Calculated properties

WMoSi4 (C2/m), (100) surface, 15.6 Å film / PBEsol / work function Φ: 4.52 eV
C2 Si1 Ta1 (R3m), (11-20) face, thickness t = 8.0 Å / PBE / work function Φ: 4.11 eV
rock-salt lutetium bismuthide (Fm-3m), (001) face, thickness t = 6.1 Å / WC / work function Φ: 3.97 eV
L10 PdPt (P4/mmm), (101) surface, 13.5 Å film / PBEsol / work function Φ: 5.60 eV
As1 Nb1 Si1, (100) slab, ca. 10 Å thick / PBEsol / work function Φ: 4.52 eV
Tm1 Zn1 (Pm-3m), (110) face, thickness t = 4.9 Å / r2SCAN / work function Φ: 3.33 eV
Ge1 Mg1 Mn1 (P4/nmm), (100) face, thickness t = 5.8 Å / RPBE / work function Φ: 3.98 eV
bcc tantalum metal, (111) face, thickness t = 8.5 Å / PBE / work function Φ: 3.77 eV [observed: work function 4 eV (bcc, single crystal, (111) face, thermionic emission)]
Co1 Cu1 Si4 (R-3m), (11-20) face, thickness t = 7.7 Å / PBEsol / work function Φ: 4.65 eV
Ag1 Al3 (Pm-3m), (111) face, thickness t = 14.1 Å / RPBE / work function Φ: 3.81 eV
Pb2 Pd1 (I4/mcm), (101) face, thickness t = 6.8 Å / r2SCAN / work function Φ: 3.96 eV
PdTa2S4Se2 (C2/m), sheet, 2 layers / PBE+D3(BJ) / work function Φ: 5.49 eV